Simulation summary

formula  symmetry  case  functional  magnetic moment of Cr (in the lowest state) [μB]  relaxation volume (in the lowest state) [Å³]  shortest Cr-V distance (in the lowest state) [Å]  shortest Cr-Al distance (in the lowest state) [Å]
V2AlC  P63/mmc  Cr migration by the vacancy mechanism, on Al's site, paired with a vacancy of Al  DFT (r2SCAN)  2.87  0.0  2.72  2.83